DFT results

hybrid DFT (HSE06) gives C on O's site next to Si on Hf's site in monoclinic HfO2 [P21/c] (remark: C_O–Si_Hf(+6) has rearranged away from the named sites; C_O–Si_Hf(+6) may not be converged; the host may rearrange around C_O(+6); C_O(+6) may not be converged) a pair binding energy for (C(O)–Si(Hf))[+6] from C(O)[+6] + Si(Hf)[0] (energy cost of separating the pair) of 2.62 eV.
hybrid DFT (HSE06) predicts that the calcium-tin pair (Ca(Ga)–Sn(Ga)) in monoclinic Ga2O3 has a pair binding energy for Fermi level at the host's own trapped hole's level (energy cost of separating the pair) of -0.05 eV, a pair binding energy for Fermi level in the middle of the gap (energy cost of separating the pair) of 0.46 eV, a pair binding energy for Fermi level at the conduction band minimum (energy cost of separating the pair) of 0.46 eV and a pair binding energy for neutral defects (energy cost of separating the pair) of 3.88 eV.
hybrid DFT (HSE06) predicts that the lanthanum-magnesium pair (La(Hf)–Mg(Hf)) in monoclinic ordered Hf0.5Zr0.5O2 [Pc] (alloy with ordered site occupancy) (remark: the host may rearrange around La_Hf–Mg_Hf(+2); the host may rearrange around La_Hf(+2); the host may rearrange around Mg_Hf(+1); a lower state of Mg_Hf(+1) may be missing) has a pair binding energy for Fermi level at the host's own trapped hole's level (energy cost of separating the pair) of 0.90 eV.
DFT (r2SCAN) gives the silicon-fluorine pair (Si(Ga)–F(i)) in monoclinic ZnGaInO4 [P2/m] (alloy with ordered site occupancy) (remark: Si_Ga–F_i(0) can rearrange into a lower defect; Si_Ga–F_i can rearrange into a lower defect; F_i can rearrange into a lower defect) a pair binding energy for (Si(Ga)–F(i))[0] from Si(Ga)[+1] + F(i)[-1] (energy cost of separating the pair) of 0.32 eV.
DFT (r2SCAN) gives the silicon-zirconium pair (Si(La)–Zr(La)) in A-La2O3 (remark: the host may rearrange around Si_La–Zr_La(0)) a pair binding energy for (Si(La)–Zr(La))[0] from Si(La)[-1] + Zr(La)[+1] (energy cost of separating the pair) of 0.77 eV.
DFT (r2SCAN) gives Au on Si's site next to Sb on Si's site in diamond cubic Si [Fd-3m] a pair binding energy for (Au(Si)–Sb(Si))[+1] from Au(Si)[0] + Sb(Si)[+1] (energy cost of separating the pair) of 0.15 eV and a pair binding energy for (Au(Si)–Sb(Si))[0] from Au(Si)[-1] + Sb(Si)[+1] (energy cost of separating the pair) of 0.60 eV.
hybrid DFT (HSE06) predicts that the boron-vacancy pair (B(C)–Vac(Si)) in 4H-SiC (remark: B_C–v_Si(-2) can rearrange into a lower defect; B_C–v_Si can rearrange into a lower defect; v_Si can rearrange into a lower defect) has a pair binding energy for (B(C)–Vac(Si))[-2] from B(C)[-1] + Vac(Si)[-1] (energy cost of separating the pair) of 0.36 eV.
PBE0 gives the carbon-hydrogen pair (C(O)–H(i)) in bixbyite In2O3 [Ia-3] (remark: C_O–H_i(+7) may not be converged; C_O(+6) may not be converged) a pair binding energy for (C(O)–H(i))[+7] from C(O)[+6] + H(i)[+1] (energy cost of separating the pair) of -1.51 eV.
PBE0 predicts that the lanthanum-titanium pair (La(Al)–Ti(Al)) in alpha-Al2O3 [R-3c] has a pair binding energy for (La(Al)–Ti(Al))[+3] from La(Al)[+2] + Ti(Al)[+1] (energy cost of separating the pair) of -0.28 eV, a pair binding energy for (La(Al)–Ti(Al))[+2] from La(Al)[+1] + Ti(Al)[+1] (energy cost of separating the pair) of 0.01 eV, a pair binding energy for (La(Al)–Ti(Al))[+1] from La(Al)[0] + Ti(Al)[+1] (energy cost of separating the pair) of 0.33 eV, a pair binding energy for (La(Al)–Ti(Al))[0] from La(Al)[0] + Ti(Al)[0] (energy cost of separating the pair) of 0.15 eV and a pair binding energy for (La(Al)–Ti(Al))[-1] from La(Al)[0] + Ti(Al)[-1] (energy cost of separating the pair) of 0.24 eV.
PBE0 predicts that the arsenic-phosphorus pair (As(Si)–P(Si)) in quartz (SiO2) [P3221] (remark: the host may rearrange around As_Si–P_Si(0)) has a pair binding energy for (As(Si)–P(Si))[0] from As(Si)[-1] + P(Si)[+1] (energy cost of separating the pair) of 1.95 eV.
DFT (r2SCAN) gives the nitrogen-zinc pair (N(P)–Zn(Ga)) in zincblende GaP a pair binding energy for (N(P)–Zn(Ga))[-1] from N(P)[0] + Zn(Ga)[-1] (energy cost of separating the pair) of 0.17 eV.
hybrid DFT (HSE06) predicts that the arsenic-nitrogen pair (As(N)–N(i)) in wurtzite GaN has a pair binding energy for Fermi level in the middle of the gap (energy cost of separating the pair) of -0.33 eV and a pair binding energy for neutral defects (energy cost of separating the pair) of -0.26 eV.
PBE0 gives the vacancy-vacancy pair (Vac(Zn)–Vac(Zn)) in wurtzite ZnO (remark: v_Zn–v_Zn(-4) may not be converged) a pair binding energy for (Vac(Zn)–Vac(Zn))[-4] from Vac(Zn)[-2] + Vac(Zn)[-2] (energy cost of separating the pair) of -1.42 eV.
hybrid DFT (HSE06) gives the boron-antimony pair (B(Si)–Sb(Si)) in zincblende Si0.5Ge0.5 [F-43m] (alloy with ordered site occupancy) (remark: B_Si(-1) can rearrange into a lower defect) a pair binding energy for Fermi level at the valence band maximum (energy cost of separating the pair) of 0.36 eV, a pair binding energy for Fermi level in the middle of the gap (energy cost of separating the pair) of 0.36 eV, a pair binding energy for Fermi level at the conduction band minimum (energy cost of separating the pair) of 0.36 eV and a pair binding energy for neutral defects (energy cost of separating the pair) of 1.46 eV.
PBE0 predicts that the hafnium-nitrogen pair (Hf(Zr)–N(O)) in baddeleyite (ZrO2) (remark: Hf_Zr–N_O(+5) may not be converged) has a pair binding energy for (Hf(Zr)–N(O))[+5] from Hf(Zr)[0] + N(O)[+5] (energy cost of separating the pair) of 0.02 eV.